Formula & System & Method & Remark & Result \\
\hline
a bilayer of α-In2Se3-type Al2Se3 (fourfold side up) on α-In2Se3-type Al2Se3 (fourfold side down) in AbBcA BcAaB stacking & sites lettered from the bottom, anions in capitals & HSE06 on r2SCAN+rVV10 geometries & not checked against measurements & valence band maximum relative to the vacuum above (at 0.24 of the way from Γ to M) -5.134 eV; share of the valence band maximum on layer 1 from the bottom 50 %; share of the valence band maximum on layer 2 from the bottom 50 %; conduction band minimum relative to the vacuum above (at M) -2.817 eV; share of the conduction band minimum on layer 1 from the bottom 50 %; share of the conduction band minimum on layer 2 from the bottom 50 % \\
monolayer H-WTe2 on a polar monolayer of CuInP2S6 & √3×√3 on 1×1 cells, rotated by 30°, the polar layer strained to fit, the polar layer's dipole towards H-WTe2, which lies on its side with the Cu & optB86b-vdW & not checked against measurements & valence band maximum relative to the vacuum above -4.867 eV; conduction band minimum relative to the vacuum above -4.091 eV \\